1. SrMnO4 [P21/c, #14]: r2SCAN+U formation energy -2.02 eV per atom